Computed values

Formula  Symmetry  measured  Functional  Remark  Result
ZnS  P63mc  ZnS (phase not stated): electronic permittivity 5.2 (optical dielectric constant), refractive index 2.356 (298 K); ZnS (wurtzite, P63mc): size of the birefringence 0.02  hybrid DFT (HSE06)  -  electronic dielectric constant 5.14; optical refractive index 2.27; Δn 0.002; electronic zero-frequency reflectivity R(0) 0.150; electronic polarizability volume 5.42 Å³ per formula unit
CaSn(H2PO2)6  R-3, rhombohedral  -  r2SCAN and r2SCAN+rVV10  -  electronic dielectric constant 2.57; ionic contribution to the dielectric constant 2.16; optical refractive index 1.60; Δn 0.033; electronic zero-frequency reflectivity R(0) 0.054; electronic polarizability volume 31.2 Å³ per formula unit
Sr2ZnBiSb  Cmc21, orthorhombic  -  r2SCAN and r2SCAN+rVV10  -  electronic dielectric constant 11.3; ionic contribution to the dielectric constant 6.25; optical refractive index 3.36; Δn 0.071; electronic zero-frequency reflectivity R(0) 0.294; electronic polarizability volume 30.2 Å³ per formula unit
Ag2VF6  P42/mnm  -  r2SCAN+U and HSE06  has imaginary modes  electronic dielectric constant 2.68; optical refractive index 1.64; Δn 0.006; electronic zero-frequency reflectivity R(0) 0.058; electronic polarizability volume 11.6 Å³ per formula unit; highest polar LO phonon frequency 675 cm⁻¹
AgMg2InSe4  Cm, monoclinic  -  r2SCAN and r2SCAN+rVV10  -  electronic dielectric constant 5.92; ionic contribution to the dielectric constant 3.12; optical refractive index 2.43; Δn 0.071; electronic zero-frequency reflectivity R(0) 0.174; electronic polarizability volume 31.7 Å³ per formula unit
AgC12N2H8Cl  C2, monoclinic  -  r2SCAN and r2SCAN+rVV10  -  electronic dielectric constant 3.56; ionic contribution to the dielectric constant 0.85; optical refractive index 1.89; Δn 0.524; electronic zero-frequency reflectivity R(0) 0.094; electronic polarizability volume 27.5 Å³ per formula unit
GaCrMoO6  P42nm  -  hybrid DFT (HSE06)  -  electronic dielectric constant 5.91; optical refractive index 2.43; Δn 0.123; electronic zero-frequency reflectivity R(0) 0.174; electronic polarizability volume 13.8 Å³ per formula unit
La2ZnSnO6  R-3, rhombohedral  -  hybrid DFT (HSE06)  -  electronic dielectric constant 4.29; optical refractive index 2.07; Δn 0.079; electronic zero-frequency reflectivity R(0) 0.122; electronic polarizability volume 16.3 Å³ per formula unit
strontium hydride bromide  P4/nmm, tetragonal  -  hybrid DFT (HSE06)  -  electronic dielectric constant 3.62; optical refractive index 1.90; Δn 0.003; electronic zero-frequency reflectivity R(0) 0.097; electronic polarizability volume 7.28 Å³ per formula unit
Ba2W3O10  C2/m, monoclinic  -  r2SCAN+U and HSE06  -  electronic dielectric constant 6.09; ionic contribution to the dielectric constant 30.5; optical refractive index 2.47; Δn 0.507; electronic zero-frequency reflectivity R(0) 0.179; electronic polarizability volume 30.7 Å³ per formula unit
LiBeSb  P63mc  -  DFT (r2SCAN)  -  electronic dielectric constant 11.7; ionic contribution to the dielectric constant 5.19; optical refractive index 3.43; Δn 0.123; electronic zero-frequency reflectivity R(0) 0.300; electronic polarizability volume 9.47 Å³ per formula unit
MgCrTi(PO4)3  R3c, rhombohedral  -  r2SCAN+U and HSE06  -  electronic dielectric constant 3.13; ionic contribution to the dielectric constant 6.12; optical refractive index 1.77; Δn 0.005; electronic zero-frequency reflectivity R(0) 0.077; electronic polarizability volume 21.2 Å³ per formula unit
perovskite CaZrS3  Pnma  -  DFT (r2SCAN)  -  electronic dielectric constant 8.17; ionic contribution to the dielectric constant 37.4; optical refractive index 2.86; Δn 0.115; electronic zero-frequency reflectivity R(0) 0.232; electronic polarizability volume 18.7 Å³ per formula unit
Y2ScN3  Immm, orthorhombic  -  hybrid DFT (HSE06)  -  electronic dielectric constant 8.19; optical refractive index 2.86; Δn 0.026; electronic zero-frequency reflectivity R(0) 0.233; electronic polarizability volume 13.7 Å³ per formula unit
Ag2Bi2Al2S3Cl8  P-62c  -  r2SCAN and r2SCAN+rVV10  -  electronic dielectric constant 4.15; ionic contribution to the dielectric constant 4.69; optical refractive index 2.04; Δn 0.224; electronic zero-frequency reflectivity R(0) 0.117; electronic polarizability volume 55.4 Å³ per formula unit
RbAu(SO4)2  P-1, triclinic  -  hybrid DFT (HSE06)  -  electronic dielectric constant 2.93; optical refractive index 1.71; Δn 0.344; electronic zero-frequency reflectivity R(0) 0.069; electronic polarizability volume 16.6 Å³ per formula unit
AgSCN  C2/c  -  hybrid DFT (HSE06)  -  electronic dielectric constant 4.12; optical refractive index 2.03; Δn 0.345; electronic zero-frequency reflectivity R(0) 0.116; electronic polarizability volume 8.71 Å³ per formula unit
Gd(NO3)(OH)2  P21, monoclinic  -  hybrid DFT (HSE06)  -  electronic dielectric constant 2.95; optical refractive index 1.72; Δn 0.124; electronic zero-frequency reflectivity R(0) 0.070; electronic polarizability volume 8.28 Å³ per formula unit
yttrium metaphosphate  P21/m, monoclinic  -  DFT (r2SCAN)  -  electronic dielectric constant 2.44; ionic contribution to the dielectric constant 3.12; optical refractive index 1.56; Δn 0.023; electronic zero-frequency reflectivity R(0) 0.048; electronic polarizability volume 14.6 Å³ per formula unit
2H-CuInO2  P63/mmc  -  DFT (r2SCAN)  -  electronic dielectric constant 4.99; ionic contribution to the dielectric constant 3.23; optical refractive index 2.23; Δn 0.203; electronic zero-frequency reflectivity R(0) 0.145; electronic polarizability volume 7.45 Å³ per formula unit
PrSF  P4/nmm, tetragonal  refractive index 2.1 (tetragonal, PbFCl type, least principal value, immersion)  DFT (r2SCAN)  -  electronic dielectric constant 5.31; ionic contribution to the dielectric constant 9.56; optical refractive index 2.30; Δn 0.263; electronic zero-frequency reflectivity R(0) 0.156; electronic polarizability volume 7.80 Å³ per formula unit
CrTiSbO6  P42nm  -  r2SCAN+U and HSE06  -  electronic dielectric constant 4.89; ionic contribution to the dielectric constant 13.4; optical refractive index 2.21; Δn 0.159; electronic zero-frequency reflectivity R(0) 0.142; electronic polarizability volume 13.0 Å³ per formula unit
Er2Cu(SO4)2(TeO3)2  P-1, triclinic  -  hybrid DFT (HSE06)  -  electronic dielectric constant 3.32; optical refractive index 1.82; Δn 0.117; electronic zero-frequency reflectivity R(0) 0.085; electronic polarizability volume 28.6 Å³ per formula unit
Gd4Zr3O12  P1, triclinic  -  hybrid DFT (HSE06)  -  electronic dielectric constant 4.12; optical refractive index 2.03; Δn 0.039; electronic zero-frequency reflectivity R(0) 0.115; electronic polarizability volume 31.2 Å³ per formula unit